| Formula | Functional | Remark | Impurity diffusion activation energy [eV] |
|---|---|---|---|
| Pb impurity in Ag at 415 °C and −0.5 GPa | PBEsol energies in the five-frequency model | positive pressure is hydrostatic tension | 1.59 |
| Sb impurity in Cu at 250 °C and +1 GPa | PBEsol energies in the five-frequency model | positive pressure is hydrostatic tension | 1.67 |
| Tl in Cu at 425 °C and +1.4 GPa | PBEsol energies in the five-frequency model | positive pressure is hydrostatic tension | 1.71 |
| Au impurity in Cu at 410 °C and −1.5 GPa | PBEsol energies in the five-frequency model | positive pressure is hydrostatic tension | 2.06 |
| antimony in iridium at 800°C | PBEsol energies in the five-frequency model | - | 4.05 |
| Sb impurity in Ag at 290 °C and −0.2 GPa | PBEsol energies in the five-frequency model | positive pressure is hydrostatic tension | 1.60 |
| Sn in Cu at 425 °C and +0.7 GPa | PBEsol energies in the five-frequency model | positive pressure is hydrostatic tension | 1.76 |